Computed values

compound, method, Mn-O distance (new bond in the first product) [Å], Mn-O Mayer bond order (new bond in the first product), Hirshfeld charge on the Mn in the first product [e], H-C distance (new bond in the second product) [Å], H-C Mayer bond order (new bond in the second product)
gas-phase protolysis MnCp2 + HCOOH → Mn(HCOO)Cp + CpH, ωB97X-D3(BJ), 2.14, 0.89, 0.47, 1.11, 0.92